Within rVV10, an As dopant on a Te site (site 2 of 2) in Mo₂SSe₂Te (Cm) (1 in 4) is found to have a substitutional energy of 0.6 eV. Within MS0, a S dopant on an O site (site 4 of 6) in P₂WO₈ (P1̄) (1 in 32) (remark: doubtful: it includes the strain energy of another functional's geometry) is found to have a substitutional energy of 3.8 eV. Within DFT-PBEsol, a N dopant on an O site in LaYSbO₂ (I4mm) (1 in 10) is found to have a substitutional energy of 4.4 eV. Within r²SCAN+rVV10, a Zr dopant on a Cu site in Cu₂Al₃ (P3̄m1) (1 in 18) is found to have a substitutional energy of 2.0 eV. A Si dopant on a B site in GaAlBN₃ (P2₁) (1 in 6) was studied in DFT-r2SCAN, where its substitutional energy equals 2.4 eV. Within MACE-MPA-0+D3(BJ) (machine-learned potential), As substituting for Ge (site 1 of 2) in SrGe2 (R-3m) (1 in 16) is found to have a substitutional energy of -0.4 eV. A B dopant on a Se site in a sheet of Pd₂Te₂SeS (1 in 4) was studied in DFT (LDA) (remark: doubtful: it includes the strain energy of another functional's geometry), where its substitutional energy equals 2.7 eV. Within DFT-r2SCAN, Cu substituting for Fe in ZrFe3B2 (P6/mmm) (1 in 18) is found to have a substitutional energy of 0.9 eV. Within DFT-PBEsol, a Ge dopant on a Ga site in CuCd₂GaS₄ (Cm) (1 in 4) is found to have a substitutional energy of 1.4 eV. Within DFT-PBEsol, a Bi dopant on a Nd site in NdTlS₂ (R3̄m) (1 in 7) (remark: doubtful: the cells may be in different spin or electronic states, so their differences needn't come from the stated change) is found to have a substitutional energy of 3.1 eV. Within DFT-r2SCAN, a Te dopant on a Sb site (site 3 of 3) in Ga₇As₂Sb₅ (I4̄m2) (1 in 10) is found to have a substitutional energy of 0.5 eV. A P dopant on a S site (site 3 of 3) in SrAg₂GeS₃Se (P1) (1 in 12) was studied in PET-OMat-S+D3(BJ) (machine-learned potential), where its substitutional energy equals 1.5 eV. Within r²SCAN+SOC, Mo substituting for V in VCo3 (Pm-3m) (1 in 8) is found to have a substitutional energy of 0.8 eV. Within DFT-PBEsol, an Au dopant on a Fe site in Ba₂FeWO₆ double perovskite (Fm3̄m) (1 in 4) is found to have a substitutional energy of 4.3 eV. Ga substituting for Al in CaCuAl (P31m) (1 in 9) was studied in OFR2 (remark: doubtful: it includes the strain energy of another functional's geometry), where its substitutional energy equals -0.1 eV. Within SevenNet-l3i5 (machine-learned potential), a Fe dopant on a Mg site in MgLa₂InN (P4/mmm) (1 in 6) is found to have a substitutional energy of 1.2 eV. A Cu dopant on an Ag site in YPtAg₂ (I4/mmm) (1 in 18) was studied in r²SCAN+SOC (remark: doubtful: it includes the strain energy of another functional's geometry), where its substitutional energy equals 0.3 eV. An Ir dopant on a W site in barium tungsten oxide (BaWO₄) (C2/c) (1 in 4) was studied in MS0 (remark: doubtful: it includes the strain energy of another functional's geometry), where its substitutional energy equals 8.2 eV. A Cr dopant on a Sn site in NiAs-type PtSn (P6₃/mmc) (1 in 16) was studied in DFT-PBEsol, where its substitutional energy equals 2.1 eV. Within DFT-PBEsol, an Au dopant on a Mg site in MgTi₂Sn (P4/mmm) (1 in 8) is found to have a substitutional energy of -0.8 eV. Within DFT-PBEsol, a Pb dopant on a Ga site in RhPtGa₄ (P4/mmm) (1 in 16) is found to have a substitutional energy of 1.2 eV. A Co dopant on a Ni site in NiGa₅ (I4/mcm) (1 in 4) was studied in optB88-vdW (remark: doubtful: it includes the strain energy of another functional's geometry), where its substitutional energy equals 0.1 eV. Within MACE-MPA-0 (machine-learned potential), a Mn dopant on an Al site in aluminium diboride (AlB₂) (P6/mmm) (1 in 24) is found to have a substitutional energy of -0.6 eV. A Ba dopant on a Rb site in Rb₂CdSnCl₆ (R3̄) (1 in 8) was studied in DFT-HSE06 (remark: doubtful), where its substitutional energy equals -0.5 eV.